First-principles data

| Formula | Symmetry | Case | Method | Remark | Result |
|---|---|---|---|---|---|
| carborundum (SiC) | F-43m | Al interstitial at the Si-core 90° Shockley partial dislocation, Burgers vector 1/6⟨112⟩, line along ⟨110⟩, glide plane (111), core structure: glide set, with the double-period reconstruction, one defect per 12.3 Å of line | dielectric-dependent r²SCAN hybrid on r²SCAN geometries | the same calculation in r2SCAN missed its lab check in Si | binding energy to the dislocation (positive if they attract, charge +3) 0.88 eV |
| the reaction Ni(CH2CHCH)(Cp)* → Ni(Cp)* + CH2CHCH* on Ni/Si-terminated NiSi(010) (axes b < a < c) | - | - | harmonic transition-state theory on rev-vdW-DF2 | this method missed its lab check on barriers; an adsorbate's ring lies on the surface, and has nearly left its metal | log10 of the forward rate constant in s⁻¹ (200 °C) 6.8; log10 of the forward rate constant in s⁻¹ (300 °C) 7.9; log10 of the forward rate constant in s⁻¹ (400 °C) 8.7 |
| gas-phase oxidative addition IrCp + CH3OH → IrH(CH3O)Cp | - | - | ωB97X-D3(BJ) | - | activation entropy at 298 K and 1 bar (from separated reactants, triplet path) -169.2 J/(mol K); zero-point contribution to the activation enthalpy (from separated reactants, triplet path) -6.4 kJ/mol |
| tetragonal hafnium(IV) oxide | - | substitutional vanadium on the hafnium site | r²SCAN with HSE06 band edges | less sure for a partly filled d or f shell; a charge may not be stable; the host's gap may be too narrow; this method missed its lab check | transition level above valence band (+1/0) 2.86 eV; transition level below conduction band (+1/0) 3.51 eV; transition level above valence band (0/-1) 3.00 eV; transition level below conduction band (0/-1) 3.36 eV |
| ordered Hf₀.₅Zr₀.₅O₂ | Pc | complex of substitutional fluorine on the oxygen site and substitutional titanium on the hafnium site (F_O–Ti_Hf), polar orthorhombic phase, Hf and Zr in alternate (001) planes, charge 0, spin 1/2, on the O site with 2 Hf and 1 Zr at a mean 2.11 Å, about C1 symmetry, nucleus: O with 1 Ti at 2.08 Å, 2 Zr at 2.12 to 2.24 Å and 1 Hf at 2.22 Å, 2.08 Å from the atom with the most spin | r²SCAN on HSE06 geometries | - | quadrupole coupling eQVzz/h of ¹⁷O -1.25 MHz; net spin on the atom (in its Voronoi cell) 0.002 electrons |
| monoclinic zirconium(IV) oxide | P2₁/c | substitutional bismuth on the zirconium site (Bi_Zr), q = 0, S = 1/2, approximately C1 symmetry | HSE06 | this charge is never the stable one | net spin on all the Bi atoms 0.23 electrons; net spin on all the O atoms 0.75 electrons; net spin on all the Zr atoms 0.02 electrons |
| interstitial N₂ molecule in a-InGaZnO of composition In:Ga:Zn = 1:1:4 | - | sites beside voids, averaged | HISS | a learned potential made the glass; not checked against measurements; a lower hop is often missed; one hop doesn't show how mobile it is | lowest single-hop barrier (charge 0, N2 moves to another place) 1.76 eV |
| AbbA BccB-stacked GaSe-type In₂SeTe bilayer, upper layer Se-In-In-Te and lower layer Te-In-In-Se from the bottom | - | stacking order: bottom → top, anions: uppercase | HSE06 on r²SCAN+rVV10 geometries | not checked against measurements | mean electrostatic potential at the upper layer's atoms minus the lower's 26.2 mV |